Simulation summary

* ZnAuCuPd (F-43m, No. 216): r2SCAN meta-GGA DOS at E_F 0.33 per eV per atom